Calculated properties

Within r2SCAN meta-GGA, Re3C (R-3m) is found to have a formation energy of 0.36 eV per atom. LuTcN3 (Pnma) was studied in r2SCAN meta-GGA, where its shear modulus equals 127.3 GPa and its Young's modulus equals 328 GPa.